{"formula": "Fe4Pt4Ni", "sg": "I4/mmm", "case": "at 16 GPa", "xc": "r2SCAN meta-GGA", "density of electronic states g(E) within roughly 0.2 eV on either side of the Fermi level [states/eV per atom]": 0.844, "spin polarization P close to the Fermi level [%]": -60.62, "maximum spin magnetic moment on a single atom [μB]": 3.016}
{"formula": "Zr2Si", "sg": "I4/mcm", "case": "-0.75% uniaxial strain along [001]", "xc": "r2SCAN meta-GGA", "density of electronic states g(E) within roughly 0.2 eV on either side of the Fermi level [states/eV per atom]": 0.444, "strain energy [meV atom⁻¹]": 0.747, "σ (uniaxial, tension positive) [GPa]": -1.678}
{"formula": "PuRh3", "sg": "Pm-3m", "case": "+2.4% biaxial strain in the (111) plane", "xc": "DFT-LDA", "density of electronic states g(E) within roughly 0.2 eV on either side of the Fermi level [states/eV per atom]": 4.455, "⟨vF⟩ [10⁵ m/s]": 0.909}
{"formula": "SrCd5Bi4", "sg": "P-3m1", "case": "+1% strain applied along the [11-20] axis", "xc": "SCAN", "density of electronic states g(E) within roughly 0.2 eV on either side of the Fermi level [states/eV per atom]": 0.246}
{"formula": "Zr6SiP2", "sg": "P-62m", "xc": "r2SCAN meta-GGA", "density of electronic states g(E) within roughly 0.2 eV on either side of the Fermi level [states/eV per atom]": 0.293, "Voigt–Reuss–Hill shear modulus [GPa]": 80.34, "Hill-averaged Young's modulus [GPa]": 202.3, "C11 [GPa]": 245.9, "C12 [GPa]": 100.9, "C13 [GPa]": 84.61}
{"formula": "CaRhCoP2", "sg": "I-4m2", "case": "+1.5% equibiaxial strain in (100)", "xc": "BLYP", "density of electronic states g(E) within roughly 0.2 eV on either side of the Fermi level [states/eV per atom]": 0.632, "spin polarization P close to the Fermi level [%]": 18.08, "maximum spin magnetic moment on a single atom [μB]": 0.489}
{"formula": "Ni3AgCu4", "sg": "P2/m", "xc": "DFT (PBEsol)", "density of electronic states g(E) within roughly 0.2 eV on either side of the Fermi level [states/eV per atom]": 0.687, "spin polarization P close to the Fermi level [%]": -8.82, "maximum spin magnetic moment on a single atom [μB]": 0.093}
{"formula": "ZrPtAl", "sg": "P-62m", "case": "-1% strain applied along the [1-100] axis", "xc": "r2SCAN meta-GGA", "remark": "doubtful: the average over energy may be far from the value at the Fermi level itself, and can even change the other way", "density of electronic states g(E) within roughly 0.2 eV on either side of the Fermi level [states/eV per atom]": 0.635}
{"formula": "Mg2Y3Sn", "sg": "P-3m1", "case": "+2.4% equibiaxial strain in (0001)", "xc": "DFT (PBEsol)", "density of electronic states g(E) within roughly 0.2 eV on either side of the Fermi level [states/eV per atom]": 0.760, "strain energy [meV atom⁻¹]": 12.11, "average in-plane normal stress (+ tensile, − compressive) [GPa]": 3.035}
{"formula": "wurtzite manganese(II) telluride", "sg": "P6_3mc", "case": "-1% equibiaxial strain in (10-10)", "xc": "DFT (PBEsol)", "remark": "not the ground state", "density of electronic states g(E) within roughly 0.2 eV on either side of the Fermi level [states/eV per atom]": 0.658, "⟨vF⟩ [10⁵ m/s]": 1.389, "spin polarization P close to the Fermi level [%]": -69.99, "maximum spin magnetic moment on a single atom [μB]": 4.277, "strain energy [meV atom⁻¹]": 1.038, "average in-plane normal stress (+ tensile, − compressive) [GPa]": -0.464, "observed": "unstrained MnTe (NiAs type, P63/mmc): ordered moment 5 μB (for Mn)"}
{"formula": "InAl3As2Bi2", "sg": "P3m1", "case": "constrained to the InAl3As2Sb2 lattice", "xc": "r2SCAN meta-GGA", "density of electronic states g(E) within roughly 0.2 eV on either side of the Fermi level [states/eV per atom]": 0.096}
{"formula": "LaPtGeSi", "sg": "Cmcm", "xc": "optB86b-vdW", "density of electronic states g(E) within roughly 0.2 eV on either side of the Fermi level [states/eV per atom]": 0.348}
{"formula": "CoCuInSb", "sg": "P2/m", "case": "+1.6% uniaxial strain along [010], other dimensions held", "xc": "r2SCAN meta-GGA", "density of electronic states g(E) within roughly 0.2 eV on either side of the Fermi level [states/eV per atom]": 0.476, "strain energy [meV atom⁻¹]": 2.132, "σ (uniaxial, tension positive) [GPa]": 2.621}
{"formula": "MnOsSi2", "sg": "P21", "case": "at 3 GPa", "xc": "mTASK", "density of electronic states g(E) within roughly 0.2 eV on either side of the Fermi level [states/eV per atom]": 0.173, "spin polarization P close to the Fermi level [%]": -79.20, "maximum spin magnetic moment on a single atom [μB]": 3.129}
{"formula": "rutile vanadium dioxide", "case": "sheared by +3.6% between the [110] and [001] axes", "xc": "MS-PBEl", "density of electronic states g(E) within roughly 0.2 eV on either side of the Fermi level [states/eV per atom]": 0.421, "spin polarization P close to the Fermi level [%]": 100, "maximum spin magnetic moment on a single atom [μB]": 1.128}
{"formula": "Pd8Al", "sg": "I4/mmm", "case": "external pressure of 6 GPa", "xc": "r2SCAN meta-GGA", "density of electronic states g(E) within roughly 0.2 eV on either side of the Fermi level [states/eV per atom]": 0.998}
{"formula": "YLuP", "sg": "P4/nmm", "xc": "r2SCAN meta-GGA", "density of electronic states g(E) within roughly 0.2 eV on either side of the Fermi level [states/eV per atom]": 0.605}
{"formula": "VRhCoIr", "sg": "Pmmm", "case": "+1.6% (001) biaxial strain, out-of-plane dimension fixed", "xc": "DFT (PBEsol)", "density of electronic states g(E) within roughly 0.2 eV on either side of the Fermi level [states/eV per atom]": 0.672, "⟨vF⟩ [10⁵ m/s]": 3.878, "strain energy [meV atom⁻¹]": 13.22, "average in-plane normal stress (+ tensile, − compressive) [GPa]": 10.19}
{"formula": "A15 Mo3Pt", "sg": "Pm-3n", "case": "external pressure of 10 GPa", "xc": "AM05", "density of electronic states g(E) within roughly 0.2 eV on either side of the Fermi level [states/eV per atom]": 0.960}
{"formula": "Sc2CoGa", "sg": "P4/mmm", "xc": "DFT (PBEsol)", "density of electronic states g(E) within roughly 0.2 eV on either side of the Fermi level [states/eV per atom]": 0.533, "⟨vF⟩ [10⁵ m/s]": 3.934, "spin polarization P close to the Fermi level [%]": 11.69, "Voigt–Reuss–Hill shear modulus [GPa]": 49.71, "Hill-averaged Young's modulus [GPa]": 128.2, "C11 [GPa]": 163.5}
{"formula": "Nb8Rh", "sg": "I4/mmm", "xc": "rVV10", "density of electronic states g(E) within roughly 0.2 eV on either side of the Fermi level [states/eV per atom]": 0.926}
{"formula": "La2Pd4In3Si", "sg": "P-4m2", "xc": "r2SCAN meta-GGA", "remark": "doubtful", "density of electronic states g(E) within roughly 0.2 eV on either side of the Fermi level [states/eV per atom]": 0.553}
{"formula": "CrCu2ZnN", "sg": "P4/mmm", "case": "-1.5% biaxial strain in the (001) plane", "xc": "PBEsol+SOC", "density of electronic states g(E) within roughly 0.2 eV on either side of the Fermi level [states/eV per atom]": 0.500, "maximum spin magnetic moment on a single atom [μB]": 1.321, "largest absolute orbital contribution to an atom's magnetic moment [μB]": 0.009}
{"formula": "Sr3Al2Ge2", "sg": "Immm", "case": "-0.75% equibiaxial strain in (100)", "xc": "DFT (PBEsol)", "density of electronic states g(E) within roughly 0.2 eV on either side of the Fermi level [states/eV per atom]": 0.300, "strain energy [meV atom⁻¹]": 1.012, "average in-plane normal stress (+ tensile, − compressive) [GPa]": -0.734}
{"formula": "ScTa5", "sg": "Cm", "case": "external pressure of 1 GPa", "xc": "HSEsol+SOC", "density of electronic states g(E) within roughly 0.2 eV on either side of the Fermi level [states/eV per atom]": 0.711}
{"formula": "WB2", "sg": "R-3m", "xc": "DFT-LDA", "density of electronic states g(E) within roughly 0.2 eV on either side of the Fermi level [states/eV per atom]": 0.134}
{"formula": "Y3Ni2CuAl3", "sg": "P-62m", "xc": "r2SCAN meta-GGA", "density of electronic states g(E) within roughly 0.2 eV on either side of the Fermi level [states/eV per atom]": 0.636}
{"formula": "MnAu5", "sg": "Cmmm", "xc": "LAK", "density of electronic states g(E) within roughly 0.2 eV on either side of the Fermi level [states/eV per atom]": 0.318, "spin polarization P close to the Fermi level [%]": -16.57, "maximum spin magnetic moment on a single atom [μB]": 4.296}
{"formula": "Li7In", "sg": "P-1", "xc": "DFT-LDA", "density of electronic states g(E) within roughly 0.2 eV on either side of the Fermi level [states/eV per atom]": 0.375, "Voigt–Reuss–Hill shear modulus [GPa]": 11.59, "Hill-averaged Young's modulus [GPa]": 29.75, "polycrystalline Poisson's ratio ν (Hill average)": 0.284, "longitudinal sound velocity vl (polycrystalline) [km/s]": 4.456, "vt (polycrystal) [km/s]": 2.449}
{"formula": "YCoAlGa", "sg": "Cmc21", "xc": "AM05+U+SOC", "density of electronic states g(E) within roughly 0.2 eV on either side of the Fermi level [states/eV per atom]": 0.759}
{"formula": "ZnSbAs", "sg": "P3m1", "case": "-3% equibiaxial strain in (0001)", "xc": "DFT (PBEsol)", "density of electronic states g(E) within roughly 0.2 eV on either side of the Fermi level [states/eV per atom]": 0.354, "⟨vF⟩ [10⁵ m/s]": 9.973, "strain energy [meV atom⁻¹]": 12.31, "average in-plane normal stress (+ tensile, − compressive) [GPa]": -3.130}
{"formula": "YIrAl", "sg": "P-62m", "xc": "HSE06 hybrid DFT", "density of electronic states g(E) within roughly 0.2 eV on either side of the Fermi level [states/eV per atom]": 0.565}